Relaxed structures from a DFT study of interstitial Cu at the P core of the Lomer edge dislocation in InP (F-43m)

They can include metastable forms and reference structures, such as a clean host or a free molecule. Learned potentials proposed many of the starting structures, and made any amorphous part.

The defect in the dipole's cell (CuIn280P280, charge +1), relaxed in r2SCAN:
561
Lattice="20.6708 -20.9767 -2.0937 20.6722 20.9767 2.0832 0 0 16.707" pbc="T T T"
In 20.722 -18.727 0.008
P 18.731 -17.201 -0.004
P 22.877 -17.248 -0.004
In 21.261 -12.77 -0.004
In 25.394 -12.801 -0.006
In 17.204 -12.641 -0.003
In 13.127 -12.443 -0.003
P 23.345 -11.262 -0.006
P 27.552 -11.349 -0.007
P 19.281 -11.202 -0.004
P 11.017 -11.094 -0.003
P 15.228 -11.096 -0.004
In 8.95 -6.917 -0.002
In 13.091 -6.916 -0.003
In 17.187 -6.833 -0.004
In 21.197 -6.742 -0.006
In 25.35 -6.738 -0.007
In 29.568 -6.658 -0.008
In 33.775 -6.67 -0.009
P 11.019 -5.535 -0.003
P 6.931 -5.431 -0.002
P 15.11 -5.436 -0.003
P 19.124 -5.229 -0.005
P 23.233 -5.226 -0.006
P 27.408 -5.177 -0.007
P 35.952 -5.192 -0.009
P 31.679 -5.065 -0.008
In 9.659 -1.224 -0.003
In 12.397 -1.228 -0.003
In 1.585 -0.763 -0.001
In 5.739 -0.843 -0.001
In 16.321 -0.849 -0.005
In 20.474 -0.769 -0.005
In 24.682 -0.736 -0.006
In 34.395 -0.655 -0.009
In 28.96 -0.646 -0.007
In 38.722 -0.553 -0.01
P 38.317 -2.223 2.049
P 20.255 -20.202 2.079
In 23.129 -15.775 2.088
In 19.002 -15.734 2.088
P 25.284 -14.309 2.083
P 21.111 -14.248 2.084
P 17.115 -14.077 2.086
In 19.293 -9.754 2.085
In 23.359 -9.76 2.083
In 27.541 -9.8 2.082
In 11.019 -9.69 2.086
In 15.214 -9.692 2.085
P 8.918 -8.323 2.087
P 13.118 -8.322 2.085
P 17.269 -8.255 2.085
P 25.448 -8.257 2.082
P 21.311 -8.22 2.083
P 29.615 -8.21 2.081
In 11.024 -4.127 2.086
In 7.074 -4.017 2.087
In 14.982 -4.018 2.085
In 18.896 -3.766 2.083
In 23.011 -3.741 2.082
In 27.251 -3.665 2.081
In 36.069 -3.685 2.089
In 31.665 -3.517 2.081
P 9.076 -2.573 2.086
P 12.974 -2.579 2.086
P 5.269 -2.273 2.089
P 16.789 -2.281 2.084
P 20.879 -2.222 2.083
P 25.042 -2.208 2.082
P 29.353 -2.116 2.081
P 34 -2.116 2.082
In 8.512 2.009 2.087
In 13.542 2.003 2.085
In 4.223 2.185 2.089
In 17.832 2.178 2.083
In 22.01 2.21 2.083
In 26.101 2.25 2.082
In 37.281 2.277 2.093
In 29.914 2.759 2.081
In 33.465 2.764 2.082
P 11.022 3.207 2.086
P 6.464 3.611 2.087
P 15.585 3.609 2.084
P 19.854 3.715 2.083
P 23.984 3.765 2.083
P 27.807 4.071 2.081
P 35.568 4.083 2.083
P 31.688 4.475 2.08
In 8.94 8.006 2.086
In 13.093 8.002 2.085
In 17.315 8.166 2.084
In 21.453 8.197 2.083
In 25.505 8.331 2.082
In 29.581 8.532 2.081
P 11.018 9.602 2.086
P 15.156 9.621 2.085
P 19.366 9.709 2.084
P 23.426 9.776 2.082
P 27.479 9.881 2.082
In 25.531 14.144 2.082
In 17.33 14.204 2.084
In 21.553 14.241 2.083
P 19.452 15.764 2.084
P 23.599 15.769 2.083
Cu 18.212 17.747 2.084
In 20.708 -18.753 4.179
P 22.866 -17.259 4.171
P 18.728 -17.211 4.171
In 21.26 -12.771 4.173
In 25.395 -12.801 4.172
In 17.204 -12.642 4.175
In 13.128 -12.445 4.177
P 23.345 -11.263 4.171
P 27.553 -11.349 4.17
P 19.281 -11.202 4.173
P 11.018 -11.095 4.175
P 15.228 -11.097 4.174
In 8.952 -6.917 4.175
In 13.092 -6.915 4.173
In 17.187 -6.832 4.173
In 21.198 -6.741 4.171
In 25.351 -6.738 4.17
In 29.571 -6.657 4.17
In 33.784 -6.662 4.171
P 11.021 -5.534 4.174
P 6.933 -5.433 4.175
P 15.111 -5.435 4.173
P 19.125 -5.229 4.172
P 23.235 -5.226 4.171
P 27.41 -5.176 4.17
P 35.958 -5.186 4.177
P 31.683 -5.064 4.17
In 9.66 -1.224 4.175
In 12.397 -1.228 4.174
In 1.599 -0.752 4.195
In 5.742 -0.844 4.18
In 16.321 -0.849 4.173
In 20.475 -0.769 4.172
In 24.682 -0.736 4.171
In 38.736 -0.709 4.185
In 28.961 -0.647 4.171
In 34.41 -0.647 4.17
P 7.944 0.62 4.176
P 14.111 0.616 4.173
P 3.771 0.742 4.18
P 18.291 0.735 4.172
P 22.483 0.766 4.171
P 26.698 0.827 4.17
P 36.698 0.815 4.156
P 30.576 1.374 4.168
P 32.81 1.379 4.168
In 11.02 4.801 4.175
In 6.655 5.104 4.176
In 15.389 5.099 4.173
In 19.591 5.188 4.172
In 23.712 5.23 4.171
In 27.693 5.508 4.169
In 35.686 5.517 4.174
In 31.689 5.83 4.169
P 8.92 6.442 4.175
P 13.122 6.439 4.174
P 17.433 6.662 4.173
P 21.603 6.724 4.171
P 25.593 6.896 4.169
P 29.584 7.138 4.169
P 33.793 7.141 4.17
In 11.01 11.161 4.175
In 15.152 11.165 4.174
In 19.348 11.207 4.171
In 23.415 11.225 4.167
In 27.495 11.284 4.17
P 17.255 12.707 4.178
P 25.438 12.726 4.17
P 13.084 12.762 4.176
P 21.389 12.768 4.168
In 23.845 17.215 4.183
P 21.865 18.771 4.185
In 19.784 17.235 4.287
P 38.345 -2.211 6.247
P 20.235 -20.211 6.26
In 23.125 -15.78 6.259
In 19.001 -15.74 6.26
P 21.11 -14.251 6.26
P 25.281 -14.312 6.259
P 17.115 -14.082 6.261
In 19.294 -9.753 6.261
In 23.36 -9.759 6.259
In 27.544 -9.799 6.258
In 11.021 -9.689 6.262
In 15.216 -9.69 6.261
P 8.92 -8.322 6.263
P 13.119 -8.322 6.262
P 17.271 -8.254 6.261
P 25.449 -8.257 6.258
P 21.313 -8.22 6.26
P 29.618 -8.208 6.258
In 11.023 -4.127 6.262
In 7.07 -4.017 6.264
In 14.982 -4.018 6.262
In 18.897 -3.766 6.26
In 23.013 -3.74 6.259
In 27.256 -3.664 6.258
In 36.116 -3.661 6.257
In 31.68 -3.512 6.258
P 9.074 -2.574 6.262
P 12.974 -2.579 6.263
P 5.261 -2.278 6.265
P 16.789 -2.281 6.261
P 20.88 -2.222 6.26
P 25.044 -2.208 6.259
P 29.359 -2.116 6.258
P 34.018 -2.116 6.257
In 8.512 2.009 6.265
In 13.542 2.004 6.262
In 4.223 2.188 6.269
In 17.832 2.178 6.26
In 22.011 2.211 6.259
In 37.286 2.248 6.254
In 26.102 2.25 6.259
In 29.915 2.759 6.256
In 33.466 2.762 6.259
P 11.023 3.207 6.263
P 6.465 3.613 6.264
P 15.585 3.609 6.261
P 19.854 3.715 6.26
P 23.985 3.765 6.259
P 27.808 4.071 6.257
P 35.578 4.066 6.253
P 31.69 4.474 6.257
In 8.94 8.007 6.263
In 13.095 8.003 6.263
In 17.317 8.168 6.261
In 21.453 8.198 6.259
In 25.505 8.332 6.256
In 29.581 8.531 6.257
P 11.019 9.603 6.264
P 15.157 9.623 6.264
P 19.367 9.712 6.26
P 23.427 9.778 6.255
P 27.479 9.88 6.258
In 25.533 14.143 6.26
In 17.336 14.224 6.263
In 21.53 14.225 6.269
P 19.473 15.724 6.3
P 23.593 15.75 6.263
In 20.708 -18.753 8.34
P 22.866 -17.259 8.347
P 18.728 -17.211 8.349
In 21.261 -12.771 8.346
In 25.395 -12.801 8.345
In 17.205 -12.642 8.347
In 13.129 -12.445 8.346
P 23.346 -11.263 8.347
P 27.553 -11.349 8.346
P 19.281 -11.202 8.348
P 11.019 -11.095 8.349
P 15.229 -11.097 8.348
In 17.188 -6.832 8.349
In 21.199 -6.741 8.348
In 25.353 -6.737 8.347
In 29.576 -6.654 8.346
In 33.797 -6.652 8.345
P 19.125 -5.229 8.348
P 23.236 -5.226 8.348
P 27.412 -5.176 8.346
P 35.97 -5.174 8.345
P 31.689 -5.061 8.345
In 16.321 -0.849 8.349
In 20.475 -0.769 8.348
In 24.683 -0.736 8.347
In 38.704 -0.73 8.344
In 28.962 -0.646 8.346
In 34.414 -0.645 8.345
P 14.111 0.616 8.35
P 18.291 0.735 8.348
P 22.484 0.766 8.348
P 26.698 0.828 8.347
P 36.688 0.826 8.344
P 30.574 1.376 8.346
P 32.807 1.378 8.345
In 15.39 5.099 8.349
In 19.591 5.188 8.348
In 23.712 5.231 8.347
In 27.694 5.507 8.345
In 35.691 5.502 8.345
In 31.69 5.829 8.345
P 17.434 6.662 8.349
P 21.603 6.725 8.348
P 25.595 6.896 8.344
P 29.585 7.137 8.345
P 33.799 7.131 8.345
In 19.351 11.211 8.349
In 23.424 11.216 8.349
In 27.499 11.282 8.347
P 25.443 12.722 8.347
In 8.953 -6.917 8.351
In 13.093 -6.915 8.35
P 11.021 -5.534 8.351
P 6.934 -5.434 8.351
P 15.111 -5.435 8.35
In 9.658 -1.224 8.351
In 12.396 -1.228 8.351
In 1.581 -0.759 8.353
In 5.735 -0.845 8.352
P 7.94 0.618 8.352
P 3.761 0.738 8.353
In 11.021 4.801 8.351
In 6.655 5.106 8.352
P 8.921 6.442 8.351
P 13.123 6.439 8.351
In 11.015 11.164 8.352
In 15.16 11.172 8.351
P 17.26 12.714 8.353
P 21.403 12.75 8.353
P 13.089 12.766 8.354
In 19.712 17.244 8.367
In 23.83 17.213 8.352
P 21.844 18.758 8.351
P 20.255 -20.202 10.441
In 23.129 -15.775 10.43
In 19.002 -15.734 10.431
P 25.284 -14.309 10.434
P 21.112 -14.248 10.435
P 17.115 -14.077 10.436
In 19.294 -9.754 10.437
In 23.36 -9.759 10.435
In 27.543 -9.799 10.434
In 11.022 -9.691 10.438
In 15.216 -9.692 10.437
P 8.921 -8.324 10.439
P 13.12 -8.323 10.438
P 17.27 -8.255 10.438
P 25.449 -8.257 10.435
P 21.312 -8.22 10.436
P 29.618 -8.209 10.433
In 11.023 -4.127 10.439
In 7.07 -4.017 10.438
In 14.982 -4.018 10.438
In 18.897 -3.766 10.437
In 23.013 -3.74 10.436
In 27.256 -3.664 10.434
In 36.116 -3.661 10.432
In 31.68 -3.511 10.433
P 9.074 -2.574 10.439
P 12.974 -2.579 10.439
P 5.261 -2.278 10.44
P 16.789 -2.281 10.438
P 20.88 -2.222 10.437
P 25.044 -2.208 10.435
P 38.345 -2.21 10.44
P 29.359 -2.116 10.434
P 34.018 -2.116 10.432
In 8.512 2.009 10.439
In 13.542 2.004 10.438
In 4.222 2.188 10.437
In 17.833 2.178 10.437
In 22.011 2.211 10.436
In 37.286 2.248 10.434
In 26.102 2.251 10.435
In 29.914 2.76 10.434
In 33.465 2.762 10.432
P 11.023 3.206 10.439
P 6.465 3.612 10.439
P 15.586 3.609 10.438
P 19.855 3.716 10.437
P 23.985 3.766 10.436
P 27.807 4.073 10.435
P 35.578 4.066 10.436
P 31.69 4.474 10.434
In 8.941 8.007 10.44
In 13.096 8.004 10.439
In 17.318 8.168 10.438
In 21.453 8.198 10.436
In 25.509 8.326 10.435
In 29.583 8.53 10.434
P 11.02 9.603 10.439
P 15.158 9.623 10.438
P 19.367 9.711 10.437
P 23.433 9.77 10.435
P 27.481 9.878 10.435
In 25.533 14.142 10.435
In 17.354 14.239 10.438
In 21.523 14.232 10.437
P 19.481 15.744 10.437
P 23.593 15.748 10.436
In 20.722 -18.727 12.511
P 18.731 -17.201 12.523
P 22.877 -17.248 12.522
In 21.261 -12.77 12.523
In 25.395 -12.801 12.522
In 17.205 -12.641 12.525
In 13.128 -12.444 12.526
P 23.346 -11.262 12.523
P 27.553 -11.349 12.522
P 19.281 -11.202 12.525
P 11.018 -11.094 12.527
P 15.228 -11.096 12.526
In 8.953 -6.918 12.527
In 13.092 -6.916 12.526
In 17.187 -6.833 12.526
In 21.198 -6.742 12.524
In 25.351 -6.738 12.523
In 29.571 -6.657 12.522
In 33.784 -6.662 12.518
P 11.021 -5.535 12.527
P 6.934 -5.433 12.527
P 15.111 -5.435 12.527
P 19.124 -5.229 12.525
P 23.234 -5.226 12.524
P 27.41 -5.177 12.523
P 35.958 -5.186 12.512
P 31.683 -5.064 12.52
In 9.66 -1.224 12.526
In 12.397 -1.228 12.527
In 1.599 -0.752 12.511
In 5.742 -0.844 12.524
In 16.321 -0.849 12.526
In 20.475 -0.769 12.525
In 24.683 -0.736 12.523
In 38.736 -0.709 12.503
In 28.961 -0.646 12.521
In 34.41 -0.647 12.519
P 7.944 0.62 12.527
P 14.111 0.616 12.526
P 3.771 0.742 12.526
P 18.291 0.735 12.525
P 22.483 0.766 12.524
P 26.698 0.828 12.524
P 36.698 0.815 12.531
P 30.575 1.375 12.522
P 32.809 1.38 12.522
In 11.021 4.801 12.527
In 6.655 5.104 12.528
In 15.39 5.099 12.526
In 19.591 5.188 12.525
In 23.712 5.231 12.525
In 27.693 5.508 12.524
In 35.686 5.517 12.516
In 31.689 5.83 12.522
P 8.92 6.441 12.528
P 13.123 6.439 12.526
P 17.434 6.662 12.526
P 21.603 6.725 12.525
P 25.594 6.897 12.526
P 29.584 7.138 12.523
P 33.793 7.14 12.52
In 11.015 11.164 12.526
In 15.16 11.172 12.525
In 19.351 11.211 12.525
In 23.424 11.216 12.522
In 27.499 11.282 12.523
P 17.26 12.714 12.522
P 21.403 12.75 12.52
P 25.443 12.722 12.523
P 13.089 12.766 12.524
In 19.712 17.244 12.507
In 23.83 17.213 12.52
P 21.844 18.758 12.521
P 20.278 -20.167 14.613
In 23.13 -15.772 14.613
In 19.003 -15.731 14.613
P 25.285 -14.308 14.612
P 21.112 -14.247 14.613
P 17.115 -14.077 14.614
In 19.293 -9.754 14.614
In 23.359 -9.76 14.612
In 27.541 -9.8 14.611
In 11.019 -9.689 14.616
In 15.215 -9.691 14.615
P 8.917 -8.322 14.616
P 13.118 -8.322 14.615
P 17.27 -8.255 14.615
P 25.448 -8.257 14.612
P 21.311 -8.22 14.613
P 29.615 -8.21 14.61
In 11.024 -4.127 14.616
In 7.074 -4.018 14.615
In 14.982 -4.019 14.615
In 18.896 -3.767 14.613
In 23.011 -3.741 14.612
In 27.251 -3.665 14.611
In 36.069 -3.685 14.6
In 31.665 -3.517 14.609
P 9.076 -2.573 14.615
P 12.974 -2.579 14.616
P 5.269 -2.273 14.615
P 16.789 -2.281 14.614
P 20.879 -2.222 14.613
P 25.042 -2.207 14.612
P 38.316 -2.223 14.638
P 29.353 -2.116 14.611
P 34 -2.116 14.607
In 8.512 2.009 14.616
In 13.542 2.004 14.615
In 4.223 2.185 14.617
In 17.832 2.178 14.613
In 22.011 2.211 14.613
In 26.101 2.25 14.612
In 37.281 2.277 14.595
In 29.914 2.759 14.61
In 33.465 2.764 14.609
P 11.022 3.207 14.616
P 6.464 3.611 14.617
P 15.585 3.609 14.615
P 19.854 3.715 14.614
P 23.984 3.765 14.613
P 27.807 4.071 14.612
P 35.568 4.083 14.606
P 31.688 4.475 14.611
In 8.94 8.007 14.615
In 13.095 8.003 14.614
In 17.317 8.168 14.615
In 21.453 8.198 14.614
In 25.505 8.332 14.614
In 29.581 8.531 14.611
P 11.019 9.602 14.614
P 15.157 9.623 14.612
P 19.367 9.712 14.614
P 23.427 9.778 14.616
P 27.479 9.88 14.612
In 25.533 14.143 14.61
In 17.336 14.224 14.612
In 21.53 14.225 14.604
P 19.473 15.724 14.574
P 23.593 15.75 14.609
In 19.783 17.235 16.588
P 7.941 0.619 16.705
P 14.111 0.616 16.703
P 3.761 0.737 16.706
P 18.291 0.735 16.702
P 22.483 0.766 16.701
P 26.697 0.827 16.701
P 36.651 0.871 16.697
P 30.575 1.375 16.699
P 32.808 1.381 16.699
In 11.021 4.801 16.704
In 6.655 5.104 16.705
In 15.389 5.099 16.703
In 19.591 5.188 16.702
In 23.712 5.23 16.701
In 27.694 5.508 16.7
In 35.688 5.516 16.698
In 31.689 5.831 16.699
P 8.92 6.442 16.704
P 13.122 6.439 16.703
P 17.433 6.662 16.702
P 21.603 6.724 16.701
P 25.594 6.896 16.701
P 29.584 7.138 16.7
P 33.794 7.14 16.699
In 11.01 11.161 16.703
In 15.152 11.165 16.702
In 19.348 11.207 16.704
In 23.414 11.225 16.704
In 27.495 11.284 16.7
P 17.254 12.707 16.698
P 25.438 12.726 16.7
P 13.084 12.762 16.701
P 21.388 12.768 16.705
In 23.845 17.215 16.689
P 21.865 18.771 16.688
